{"compound": "ReOCl2", "space_group": "C2/m", "method": "r2SCAN+rVV10", "atomic volume [Å^3/atom]": 18.6}
{"compound": "Cs2O", "space_group": "Fd-3m", "observed": "Cs2O (R-3m): band gap 2.1 eV (n-type, approximate)", "method": "HSE06 hybrid DFT", "computed band gap [eV]": 2.21}
{"compound": "Lu2Sc2Hf3O12", "space_group": "P1", "method": "GGA-PBE", "atomic volume [Å^3/atom]": 12.3}
{"compound": "Cd3AsI3", "space_group": "Amm2", "method": "r2SCAN+rVV10", "density [g cm⁻³]": 5.11, "E_coh [eV atom⁻¹]": 2.12}
{"compound": "ZrIr3B", "space_group": "Pm-3m", "method": "r2SCAN meta-GGA", "total magnetic moment per atom [μ_B/atom]": 0.00}
{"compound": "Heusler Co2FeGe", "system": "transition: Curie", "method": "PBE force theorem, mean field", "MFA Curie temperature from force-theorem J_ij [K]": 1261}
{"compound": "ScOs3B4", "space_group": "Cmcm", "method": "GGA-PBE", "density [g cm⁻³]": 12.68, "decomposition energy (negative if stable) [meV/atom]": 8, "E_coh [eV atom⁻¹]": 7.24, "DOS at the Fermi level [per eV per atom]": 0.22}
{"compound": "ReCoIr4", "space_group": "Amm2", "method": "r2SCAN meta-GGA", "bulk modulus B_0 [GPa]": 347}
{"compound": "Ti2W3SiC4", "space_group": "P-6m2", "method": "GGA-PBE", "total magnetic moment per atom [μ_B/atom]": 0.00}
{"compound": "Cs2TiO3", "space_group": "Cmcm", "method": "r2SCAN meta-GGA", "density [g cm⁻³]": 5.06, "decomposition energy (negative if stable) [meV/atom]": 17, "E_coh [eV atom⁻¹]": 5.03}
{"compound": "K2Bi2SnSe6", "space_group": "P-31m", "method": "r2SCAN+rVV10", "ΔE_f [eV atom⁻¹]": -0.76}
{"compound": "NaMnFeF7", "space_group": "Imma", "method": "a test of r2SCAN+U's magnetic order (no splitting calculated)", "average altermagnetic spin splitting (HSE06) [eV]": 0.000}